Simulation summary

* Cs2K4CdP2Te in R-3m: DFT-r2SCAN calculated bandgap energy 1.32 eV
* LiLuScTaO6 in Pm: an optimally tuned hybrid with spin-orbit coupling calculated bandgap energy 6.47 eV
* Ba2ZrS4 in I4/mmm: HSEsol calculated bandgap energy 1.25 eV
* monoclinic Sr₂Sc₂O₅ in No. 12: DFT-HSE06 calculated bandgap energy 5.26 eV